Computed values

wurtzite AlN (space group P63mc), C(i), in its lowest form at each charge
functional: DD-r2SCAN
remark: not checked against measurements
relaxation volume in charge state +1 with the Fermi level at the valence band maximum: 13.1 Å³
relaxation volume ΔV_rel of the +1 charge state, Fermi energy at the conduction band edge: 20.2 Å³
dΔE_f/dε for (001) in-plane biaxial strain (positive in tension), q = +1, ε_F = 0 at the VBM: -160 meV/%
strain derivative of the defect formation energy for uniaxial stress along [100] (tensile strain positive), charge state +1, E_F at the VBM, minimum over defect orientations: -71 meV/%
max. dE_f/dε over orientations (uniaxial stress ∥ [100], tensile ε > 0, q = +1, E_F = E_VBM): -28 meV/%

B31 NiSi, nearest-neighbor Zr(Ni)–v(Ni) pair, in the lowest form on its migration path
functional: RPBE
remark: a rival form or path lies close; not checked against measurements
relaxation volume ΔV_rel: 6.8 Å³

beta-Si3N4 (space group P63/m), Ir(Si), in its lowest form at each charge
functional: HSE06
remark: the spin is unsure; not checked against measurements
relaxation volume in charge state -1 with the Fermi level at the valence band maximum: 8.4 Å³
relaxation volume ΔV_rel of the -1 charge state, Fermi energy at the conduction band edge: 6.2 Å³

monoclinic HfO2, Se(O), in its lowest form at each charge
functional: r²SCAN
remark: not checked against measurements
relaxation volume in charge state -1 with the Fermi level at the valence band maximum: 9.3 Å³
relaxation volume ΔV_rel of the -1 charge state, Fermi energy at the conduction band edge: 8.4 Å³

Si-I, nearest-neighbor B(Si)–Ga(Si) pair, in its lowest form at each charge
functional: HSEsol
remark: the pair may not be bound
relaxation volume in charge state -2 with the Fermi level at the valence band maximum: -14.6 Å³
relaxation volume ΔV_rel of the -2 charge state, Fermi energy at the conduction band edge: -9.2 Å³
dΔE_f/dε for (001) in-plane biaxial strain (positive in tension), q = -2, ε_F = 0 at the VBM: 113 meV/%
strain derivative of the defect formation energy for uniaxial stress along [110] (tensile strain positive), charge state -2, E_F at the VBM, minimum over defect orientations: 50 meV/%
max. dE_f/dε over orientations (uniaxial stress ∥ [110], tensile ε > 0, q = -2, E_F = E_VBM): 55 meV/%

AlLi (space group Fd-3m), O(i)
functional: r²SCAN
defect relaxation volume (256-site supercell): 10.1 Å³
d_min(defect–Al): 1.81 Å

4H-SiC (space group P63mc), nearest-neighbor As(Si)–v(C) pair, in its lowest form at each charge
functional: r²SCAN
remark: not checked against measurements
relaxation volume in charge state +1 with the Fermi level at the valence band maximum: 1.8 Å³
relaxation volume ΔV_rel of the +1 charge state, Fermi energy at the conduction band edge: 2.2 Å³
dΔE_f/dε for (001) in-plane biaxial strain (positive in tension), q = +1, ε_F = 0 at the VBM: 103 meV/%
strain derivative of the defect formation energy under uniaxial tension along [100], charge state +1, Fermi level at the VBM: 41 meV/%

zircon-type HfSiO4, nearest-neighbor F(O)–v(Hf) pair, in its lowest form at each charge
functional: DD-r2SCAN
remark: not checked against measurements
relaxation volume in charge state -1 with the Fermi level at the valence band maximum: 4.2 Å³
relaxation volume ΔV_rel of the -1 charge state, Fermi energy at the conduction band edge: 0.3 Å³
dΔE_f/dε for (001) in-plane biaxial strain (positive in tension), q = -1, ε_F = 0 at the VBM: -19 meV/%
strain derivative of the defect formation energy for uniaxial stress along [100] (tensile strain positive), charge state -1, E_F at the VBM, minimum over defect orientations: -72 meV/%
max. dE_f/dε over orientations (uniaxial stress ∥ [100], tensile ε > 0, q = -1, E_F = E_VBM): 55 meV/%

L12 ScAl3 (space group Pm-3m), Ga(Al)
functional: GGA-PBEsol
remark: not checked against measurements
relaxation volume ΔV_rel: -1.0 Å³
min. slope of formation energy vs. (001) in-plane biaxial tensile strain across orientational variants of the defect: 8 meV/%
maximum dE_f/dε over defect orientations for biaxial tensile strain in the (001) plane: 11 meV/%
strain sensitivity of the defect formation energy under [100] uniaxial tensile stress, signed minimum over orientations: 2 meV/%
strain derivative of the defect formation energy for uniaxial stress along [100] (tensile strain positive), maximum over defect orientations: 4 meV/%

monoclinic ZrO2 (space group P21/c), Y(Zr), in its lowest form at each charge
functional: DD-r2SCAN
remark: not checked against measurements
relaxation volume in charge state -1 with the Fermi level at the valence band maximum: 7.2 Å³
relaxation volume ΔV_rel of the -1 charge state, Fermi energy at the conduction band edge: 6.9 Å³
dΔE_f/dε for (001) in-plane biaxial strain (positive in tension), q = -1, ε_F = 0 at the VBM: -149 meV/%
strain derivative of the defect formation energy under uniaxial tension along [100], charge state -1, Fermi level at the VBM: -75 meV/%

theta-Al2O3 (space group C2/m), v(O), in its lowest form at each charge
functional: DD-r2SCAN
remark: not checked against measurements
relaxation volume of the defect with charge 0: -1.8 Å³
rate of change of formation energy with (001) in-plane biaxial tensile strain at charge 0: 60 meV/%
formation energy change per unit tensile strain under [100] uniaxial stress, defect charge 0: -14 meV/%

bixbyite Y2O3, Ge(Y), in its lowest form at each charge
functional: HSE06
remark: not checked against measurements
relaxation volume in charge state -1 with the Fermi level at the valence band maximum: 5.9 Å³
relaxation volume ΔV_rel of the -1 charge state, Fermi energy at the conduction band edge: 1.3 Å³
minimum dE_f/dε over defect orientations for biaxial tensile strain in the (001) plane, q = -1, E_F at the VBM: -76 meV/%
upper bound over defect orientations of the formation energy change per unit tensile biaxial strain in the (001) plane, charge -1, Fermi level at VBM: -27 meV/%
strain derivative of the defect formation energy for uniaxial stress along [110] (tensile strain positive), charge state -1, E_F at the VBM, minimum over defect orientations: -40 meV/%
max. dE_f/dε over orientations (uniaxial stress ∥ [110], tensile ε > 0, q = -1, E_F = E_VBM): 8 meV/%

bixbyite In2O3 (space group Ia-3), Rh on In's site, in its lowest form at each charge
functional: r²SCAN
remark: not checked against measurements
relaxation volume in charge state +2 with the Fermi level at the valence band maximum: -4.1 Å³
relaxation volume ΔV_rel of the +2 charge state, Fermi energy at the conduction band edge: 6.7 Å³

hcp Ru, nearest-neighbor Pd(Ru)–v(Ru) pair, in the lowest form on its migration path
functional: GGA-PBEsol
remark: a rival form or path lies close; this method missed its lab check
relaxation volume ΔV_rel: -3.0 Å³

AlRh (space group Pm-3m), Ti(Rh)
functional: r²SCAN
remark: it's magnetic in only some functionals
defect relaxation volume (216-site supercell): 5.5 Å³
d_min(defect–Al): 2.64 Å
Bader charge of the Ti defect atom: 0.86 e
local magnetic moment of the Ti defect atom, positive when parallel to the cell's total moment: 1.28 μ_B

diamond-cubic Ge (space group Fd-3m), Ta on Ge's site, in its lowest form at each charge
functional: DD-r2SCAN
relaxation volume in charge state -1 with the Fermi level at the valence band maximum: 10.0 Å³
relaxation volume ΔV_rel of the -1 charge state, Fermi energy at the conduction band edge: 2.3 Å³
dΔE_f/dε for (001) in-plane biaxial strain (positive in tension), q = -1, ε_F = 0 at the VBM: -60 meV/%
strain derivative of the defect formation energy under uniaxial tension along [110], charge state -1, Fermi level at the VBM: -30 meV/%

zinc-blende SiGe (space group F-43m), v(Si), an ordered alloy, in its lowest form at each charge
functional: HSE06
remark: not checked against measurements
relaxation volume in charge state +1 with the Fermi level at the valence band maximum: -6.7 Å³
relaxation volume ΔV_rel of the +1 charge state, Fermi energy at the conduction band edge: -9.5 Å³
minimum dE_f/dε over defect orientations for biaxial tensile strain in the (001) plane, q = +1, E_F at the VBM: 14 meV/%
upper bound over defect orientations of the formation energy change per unit tensile biaxial strain in the (001) plane, charge +1, Fermi level at VBM: 62 meV/%
strain derivative of the defect formation energy for uniaxial stress along [110] (tensile strain positive), charge state +1, E_F at the VBM, minimum over defect orientations: -24 meV/%
max. dE_f/dε over orientations (uniaxial stress ∥ [110], tensile ε > 0, q = +1, E_F = E_VBM): 38 meV/%

α-quartz SiO2 (space group P3221), F(i), in its lowest form at each charge
functional: DD-r2SCAN
remark: not checked against measurements
relaxation volume of the defect with charge 0: 28.6 Å³

VSi2 (space group P6222), C(Si)
functional: r²SCAN
defect relaxation volume (243-site supercell): -7.3 Å³
d_min(defect–Si): 2.33 Å
Δr(C), displacement of the defect atom from the site centre: 0.10 Å
Bader charge of the C defect atom: -1.31 e

monoclinic Ga2O3, Mo(Ga), in its lowest form at each charge
functional: HSE06
remark: not checked against measurements
relaxation volume in charge state +1 with the Fermi level at the valence band maximum: 4.7 Å³
relaxation volume ΔV_rel of the +1 charge state, Fermi energy at the conduction band edge: 12.1 Å³

hcp Co, Zr(Co)
functional: GGA-PBEsol
remark: the same calculation in RPBE missed its lab check
relaxation volume ΔV_rel: 8.7 Å³
rate of change of formation energy with (001) in-plane biaxial tensile strain: -176 meV/%
strain coefficient of the formation energy for uniaxial stress along [100], tension positive: -52 meV/%

BN (space group F-43m), Zn on B's site, in its lowest form at each charge
functional: DD-r2SCAN
remark: not checked against measurements
relaxation volume in charge state -1 with the Fermi level at the valence band maximum: 9.9 Å³
relaxation volume ΔV_rel of the -1 charge state, Fermi energy at the conduction band edge: 9.3 Å³
dΔE_f/dε for (001) in-plane biaxial strain (positive in tension), q = -1, ε_F = 0 at the VBM: -398 meV/%
strain derivative of the defect formation energy under uniaxial tension along [110], charge state -1, Fermi level at the VBM: -201 meV/%

zinc-blende AlAs, Co(Al), in its lowest form at each charge
functional: HSE06
remark: not checked against measurements
relaxation volume of the defect with charge 0: -1.4 Å³
rate of change of formation energy with (001) in-plane biaxial tensile strain at charge 0: 7 meV/%
rate of change of the formation energy with uniaxial-stress tensile strain along [110], q = 0, lowest value over orientations: -18 meV/%
rate of change of the formation energy with uniaxial-stress tensile strain along [110], q = 0, highest value over orientations: 25 meV/%

TiSi2 (space group Cmcm), V_Ti–F complex, F next to 1 Si, host Si displaced off the lattice sites
functional: r²SCAN
remark: rough, from a coarse k-mesh
relaxation volume ΔV_rel: 1.1 Å³

HfZrO4 (space group Pc), interstitial Si, an ordered alloy, in the lowest form on its migration path
functional: r²SCAN
remark: a rival form or path lies close; not checked against measurements
relaxation volume in charge state +4 with the Fermi level at the valence band maximum: 18.7 Å³
relaxation volume ΔV_rel of the +4 charge state, Fermi energy at the conduction band edge: 27.0 Å³

sinoite (Si2N2O), N(O), in its lowest form at each charge
functional: DD-r2SCAN
remark: not checked against measurements
relaxation volume in charge state -1 with the Fermi level at the valence band maximum: 4.2 Å³
relaxation volume ΔV_rel of the -1 charge state, Fermi energy at the conduction band edge: -5.9 Å³
dΔE_f/dε for (001) in-plane biaxial strain (positive in tension), q = -1, ε_F = 0 at the VBM: -108 meV/%
strain derivative of the defect formation energy under uniaxial tension along [100], charge state -1, Fermi level at the VBM: -98 meV/%

W (space group Im-3m), W vacancy at the energy maximum along the 1/2[1-11] slip on (110)
functional: r²SCAN
relaxation volume far from the fault: -5.6 Å³

wurtzite GaN (space group P63mc), Ga(N), in its lowest form at each charge
functional: r²SCAN
remark: not checked against measurements
relaxation volume of the defect with charge 0: 18.3 Å³
rate of change of formation energy with (001) in-plane biaxial tensile strain at charge 0: -245 meV/%
formation energy change per unit tensile strain under [100] uniaxial stress, defect charge 0: -83 meV/%

hexagonal La2O3 (space group P-3m1), nearest-neighbor O(i)–O(i) pair, in its lowest form at each charge
functional: r²SCAN
remark: the pair may not be bound; not checked against measurements
relaxation volume of the defect with charge 0: 21.0 Å³
rate of change of formation energy with (001) in-plane biaxial tensile strain at charge 0: -167 meV/%
rate of change of the formation energy with uniaxial-stress tensile strain along [100], q = 0, lowest value over orientations: -83 meV/%
rate of change of the formation energy with uniaxial-stress tensile strain along [100], q = 0, highest value over orientations: 15 meV/%

face-centered cubic Rh, Ta(Rh)
functional: r²SCAN
remark: the same calculation in PBEsol missed its lab check
relaxation volume ΔV_rel: 3.6 Å³
rate of change of formation energy with (111) in-plane biaxial tensile strain: -92 meV/%
strain coefficient of the formation energy for uniaxial stress along [100], tension positive: -24 meV/%

C (space group Fd-3m), N on C's site next to interstitial H, in its lowest form at each charge
functional: r²SCAN
relaxation volume of the defect with charge 0: 4.7 Å³
rate of change of formation energy with (001) in-plane biaxial tensile strain at charge 0: -237 meV/%
rate of change of the formation energy with uniaxial-stress tensile strain along [110], q = 0, lowest value over orientations: -258 meV/%
rate of change of the formation energy with uniaxial-stress tensile strain along [110], q = 0, highest value over orientations: 23 meV/%

face-centered cubic Ag, H(i), in the lowest form on its migration path
functional: r²SCAN
remark: a rival form or path lies close; the same calculation in PBEsol missed its lab check
relaxation volume ΔV_rel: 3.3 Å³